{"compound": "AlN in the flat-layer P6_3/mmc-type hexagonal structure (planarity imposed), with Ca on 16.7% and Si on 16.7% of cation sites", "system": "in-plane cell vectors of the wurtzite phase's (0001) plane scaled by +3% biaxial strain, one special quasi-random Al32Ca8Si8N48 cell", "method": "PBEsol", "remark": "not checked against measurements", "ΔE relative to the wurtzite film [meV per formula unit]": 264.1}
{"compound": "AlN in the flat-layer P6_3/mmc-type hexagonal structure (planarity imposed), with Ca on 8.33% and Zr on 8.33% of cation sites", "system": "in-plane cell vectors of the wurtzite phase's (0001) plane scaled by -3% biaxial strain, one special quasi-random Al40Ca4Zr4N48 cell", "method": "r²SCAN", "remark": "not checked against measurements", "ΔE relative to the wurtzite film [meV per formula unit]": 574.6}